Task: estimate the r2SCAN on r2SCAN+rVV10 geometries result for a surface Ir atom (bonded to 9 Ir, and to Mo of the adsorbate; 0.1 Å above the adsorbate-free surface's top heavy atom) beside the adsorbed product of the step MoO2Cl2 → MoO2Cl* + Cl* on bare Ir(111) (coverage 0.98 per nm²) (remark: the product may have lower forms).
Answer: Bader effective charge of iridium in the ground state -0.28 e and Bader charge of Ir with the core hole (hole charge included) -0.42 e